Computed values

| Formula | Case | Theory | Remark | ν̃_harm [cm^-1] |
|---|---|---|---|---|
| α-cristobalite SiO2(101) with 4.9 single silanols per nm² | band of the skeletal bend at N bonded to two C and Mo (mixed with the skeletal bend at Mo bonded to three N and O; torsion of CH3 bonded to N; one mode per cell) at the reacting site before the step O-Mo(NMe2)3* → O-MoH(NMe2)2* + MeN=CH2 (earlier: Mo(NMe2)4 binds at O-H and loses NMe2 as HNMe2), 1.6 nm² cell | GGA-PBEsol | such values missed their lab check in r2SCAN+rVV10; less sure, as it couples to atoms that were held | 296 |